When an interstitial H atom close to the interface between SiO2 and Si(001) (model no. 2) (1.2 Å into the Si from interface 1, bonded to 2 Si at charge +1, bonded to 1 O at charge -1) is calculated with HISS (remark: one site in one model; the H stays a proton, with its electrons on the stack's own atoms; the same calculation in HSE06 missed its lab check), the effective correlation energy U for defect charge q = 0 is 0.50 eV.